Calculated properties

| Crystal | Symmetry | System | Method | Remark | Electronic DOS in a window of about ±0.4 eV centered on the Fermi energy [states/eV per atom] |
|---|---|---|---|---|---|
| Ge5Si2C | Pm | As substituting for Ge (site 3 of 5), 1 in 20 | r2SCAN meta-GGA | doubtful: a missing or small moment may come from starting with too little spin, or none | 0.149 |